Computed values

At the r2SCAN ΔSCF on r2SCAN+rVV10 geometries level, an N atom (in a molecule with no bond to the surface; bonded to 2 N; accepting an H bond from O) of intact adsorbed benzotriazole on hydroxylated alpha-phase Al₂O₃ (0001) with 15.3 × 10¹⁴ bridging OH groups per cm² (adsorbate coverage of 0.73 per nm²) (remark: its lab check passed, but had no case like this) shows a N 1s core ionization energy (relative to the vacuum level of the surface with no adsorbate, calibrated using one experimental peak) of 404.90 eV.
According to r2SCAN+rVV10, the band of the Mo-Cl stretch of Cl bonded to Mo (one mode per cell) at the reacting site after the step O-H* + (O)2MoCl3* → (O)3MoCl2* + HCl (earlier: MoCl5 binds at O-H and loses Cl as HCl, then the grafted group loses Cl as HCl to another O-H) on OH-terminated amorphous SiO₂ (4.1 OH nm⁻²) (supercell cross-section 1.5 nm²) (remark: such values missed their lab check in r2SCAN+rVV10; one small patch, and a learned potential made the glass; the product may have lower forms; less sure, as it couples to atoms that were held) has a ν̃_harm of 427 cm-1 and a harmonic wavenumber after deuteration (H → D) of 436 cm-1.